{"formula": "Bi4Ba7O", "sg": "C2/m", "case": "negative charge carriers (e⁻)", "xc": "r²SCAN with spin–orbit coupling", "remark": "The undoped crystal's own electrons and holes change the coefficient by 10 μV/K or more up to 10¹⁸ per cm³ at 900 K, and the second set's often at heavier doping and lower temperature too. Those values hang on the gap, and on giving electrons and holes the same relaxation time. r2SCAN usually makes a gap too narrow. HSE06 gives these bands a gap of 1.09 eV", "thermopower at room temperature for a doping level of 1e+18 cm⁻³ [μV/K]": -594, "thermopower at room temperature for a doping level of 1e+19 cm⁻³ [μV/K]": -396, "thermopower at room temperature for a doping level of 1e+20 cm⁻³ [μV/K]": -208, "thermopower at room temperature for a doping level of 1e+21 cm⁻³ [μV/K]": -54}
{"formula": "ordered Mg0.5Zn0.5O", "sg": "Pmc21", "case": "negative charge carriers (e⁻)", "xc": "r²SCAN with spin–orbit coupling", "thermopower at room temperature for a doping level of 1e+18 cm⁻³ [μV/K]": -341, "thermopower at room temperature for a doping level of 1e+19 cm⁻³ [μV/K]": -158, "thermopower at room temperature for a doping level of 1e+20 cm⁻³ [μV/K]": -44}
{"formula": "PdB2O4", "sg": "I-42d", "case": "valence-band holes", "xc": "r²SCAN with spin–orbit coupling", "remark": "The undoped crystal's own electrons and holes change the coefficient by 10 μV/K or more up to 10¹⁹ per cm³ at 900 K, and the second set's often at heavier doping and lower temperature too. Those values hang on the gap, and on giving electrons and holes the same relaxation time. r2SCAN usually makes a gap too narrow. HSE06 gives these bands a gap of 2.92 eV", "thermopower at room temperature for a doping level of 1e+18 cm⁻³ [μV/K]": 691, "thermopower at room temperature for a doping level of 1e+19 cm⁻³ [μV/K]": 493, "thermopower at room temperature for a doping level of 1e+20 cm⁻³ [μV/K]": 296, "thermopower at room temperature for a doping level of 1e+21 cm⁻³ [μV/K]": 102}
{"formula": "Mg2SrP2", "sg": "P-3m1", "case": "negative charge carriers (e⁻)", "xc": "r²SCAN with spin–orbit coupling", "thermopower at room temperature for a doping level of 1e+18 cm⁻³ [μV/K]": -534, "thermopower at room temperature for a doping level of 1e+19 cm⁻³ [μV/K]": -337, "thermopower at room temperature for a doping level of 1e+20 cm⁻³ [μV/K]": -154, "thermopower at room temperature for a doping level of 1e+21 cm⁻³ [μV/K]": -38}
{"formula": "Mg3MoO6", "sg": "R-3", "case": "holes", "xc": "r²SCAN with spin–orbit coupling", "remark": "The holes are so heavy that they may hop rather than move in bands, which the calculation assumes", "thermopower at room temperature for a doping level of 1e+18 cm⁻³ [μV/K]": 775, "thermopower at room temperature for a doping level of 1e+19 cm⁻³ [μV/K]": 577, "thermopower at room temperature for a doping level of 1e+20 cm⁻³ [μV/K]": 378, "thermopower at room temperature for a doping level of 1e+21 cm⁻³ [μV/K]": 177}
{"formula": "Cu2AuAsSe4", "sg": "I-42m", "case": "electrons", "xc": "r²SCAN with spin–orbit coupling", "remark": "The undoped crystal's own electrons and holes change the coefficient by 10 μV/K or more up to 10²⁰ per cm³ at 300 K, up to 10²¹ at 600 K and up to 10²¹ at 900 K, and the second set's often at heavier doping and lower temperature too. Those values, of which some even have their sign reversed, hang on the overlap, and on giving electrons and holes the same relaxation time. r2SCAN can close a real gap", "thermopower at room temperature for a doping level of 1e+18 cm⁻³ [μV/K]": 24, "thermopower at room temperature for a doping level of 1e+19 cm⁻³ [μV/K]": 24, "thermopower at room temperature for a doping level of 1e+20 cm⁻³ [μV/K]": 20, "thermopower at room temperature for a doping level of 1e+21 cm⁻³ [μV/K]": -25}
{"formula": "Rb2P2S6", "sg": "Immm", "case": "valence-band holes", "xc": "HSE06 with spin–orbit coupling", "thermopower at room temperature for a doping level of 1e+18 cm⁻³ [μV/K]": 627, "thermopower at room temperature for a doping level of 1e+19 cm⁻³ [μV/K]": 429, "thermopower at room temperature for a doping level of 1e+20 cm⁻³ [μV/K]": 232, "thermopower at room temperature for a doping level of 1e+21 cm⁻³ [μV/K]": 55}
{"formula": "chalcopyrite MgSiP2", "case": "valence-band holes", "xc": "HSE06 with spin–orbit coupling", "thermopower at room temperature for a doping level of 1e+18 cm⁻³ [μV/K]": 416, "thermopower at room temperature for a doping level of 1e+19 cm⁻³ [μV/K]": 236, "thermopower at room temperature for a doping level of 1e+20 cm⁻³ [μV/K]": 145, "thermopower at room temperature for a doping level of 1e+21 cm⁻³ [μV/K]": 96}